Computed values

crystal, system, theory, result
gaseous SF⁺, "triplet, cation of: sulfur monofluoride", ωB97X-D3(BJ), Hirshfeld partial charge on sulfur 0.88 e; Hirshfeld partial charge on fluorine 0.12 e; Hirshfeld atomic spin population of sulfur 1.72; Hirshfeld atomic spin population of fluorine 0.28
gaseous SO2, name: sulfur dioxide, ωB97X-D3(BJ), Hirshfeld partial charge on sulfur 0.49 e; Hirshfeld (stockholder) charge of each O atom -0.24 e